1. D022 Ga₃Nb, (001) facet, outermost layer 2 Ga, subsurface NbGa: r2SCAN E_vac − EF 4.57 eV
2. Ag₂Te₂O₇ in No. 74, (110) facet, outermost layer half a layer of O, subsurface O and 2 O: r2SCAN E_vac − EF 6.51 eV
3. CoMoP in No. 62, (001) facet, outermost layer Mo, subsurface P: r2SCAN E_vac − EF 4.15 eV
4. Cu₂YSi₂ in No. 139, (101) facet, outermost layer Cu, subsurface Si: r2SCAN E_vac − EF 4.85 eV
5. Nb4RhPt3 in C2/m, (001) surface, ending in half a plane of Pt over Nb, Pt, Nb and Rh: r2SCAN E_vac − EF 4.29 eV
6. D0a Ni₃Nb, (010) facet, outermost layer 2 Ni, subsurface NbNi: r2SCAN E_vac − EF 4.68 eV
7. half-Heusler SnNiTh, (100) facet, outermost layer ThSn, subsurface Ni: r2SCAN E_vac − EF 3.34 eV
8. InAg₂Mg in No. 225, (100) facet, outermost layer half a layer of Ag, subsurface MgIn: r2SCAN E_vac − EF 4.19 eV
9. SrCa15 in P4/mmm, (001) surface, ending in 2 Ca over 2 Ca, 2 Ca, 2 Ca, 2 Ca, 2 Ca and SrCa: r2SCAN E_vac − EF 2.79 eV
10. Sc₄YO in No. 63, (021) facet, outermost layer Y, subsurface Sc: r2SCAN E_vac − EF 3.05 eV
11. BiBa₆Se₄ in No. 63, (100) facet, outermost layer BiBa6Se4, subsurface BiBa6Se4: r2SCAN+rVV10 E_vac − EF 2.29 eV
12. IrRh₃Ba₂Ge₄ in No. 115, (100) facet, outermost layer BaRh₂Ge₂, subsurface BaRhIrGe₂: r2SCAN E_vac − EF 3.74 eV
13. ZnHf₂ in No. 139, (001) facet, outermost layer Zn, subsurface Hf: r2SCAN E_vac − EF 3.92 eV
14. Rh₂YB₂C in No. 139, (112) facet, outermost layer B, subsurface YRh₂C: r2SCAN E_vac − EF 4.26 eV
15. Al₃Ni₂La in No. 63, (110) facet, outermost layer Al, subsurface La: r2SCAN E_vac − EF 3.30 eV
16. HgBa in No. 221, (100) facet, outermost layer Hg, subsurface Ba: r2SCAN E_vac − EF 3.59 eV
17. Pd₄TiHf₂As₄ in No. 6, (101̄) facet, outermost layer Pd, subsurface Pd, As, Pd and Ti: r2SCAN E_vac − EF 4.25 eV
18. Hf2MnZn in P4/mmm, (100) surface, ending in 2 Hf over MnZn: r2SCAN E_vac − EF 4.01 eV
19. Sn₄Rh₂La in No. 62, (100) facet, outermost layer La, subsurface Sn: r2SCAN E_vac − EF 2.77 eV
20. Sn₃NiSr in No. 107, (100) facet, outermost layer Sn3NiSr, subsurface Sn3NiSr: r2SCAN E_vac − EF 3.82 eV
21. Cu₂LuSi₂ in No. 139, (101) facet, outermost layer Lu, subsurface Cu: r2SCAN E_vac − EF 2.79 eV
22. GeSi₆₄ in No. 215, (110) facet, outermost layer 16 Si, subsurface 16 Si and 16 Si: r2SCAN E_vac − EF 5.04 eV
23. AuRhLa₂ in No. 38, (111) facet, outermost layer Rh, subsurface La: r2SCAN E_vac − EF 2.78 eV
24. Co₂O₅P in No. 141, (103) facet, outermost layer O, subsurface O: r2SCAN E_vac − EF 7.88 eV